Calculated properties

diffusion of Al atoms along the Σ5 (310) symmetric tilt grain boundary ([001] tilt axis) in bcc Mo; GGA-PBEsol (remark: the same calculation in r2SCAN missed its lab check); Q ∥ [001] (incl. any defect formation): 2.64 eV; Q ∥ [1-30] (incl. any defect formation): 2.64 eV; change in diffusion activation energy from bulk to boundary (direction of lowest activation energy): -1.63 eV; difference between grain-boundary and bulk activation energies plus segregation energy (lowest-barrier direction): -1.73 eV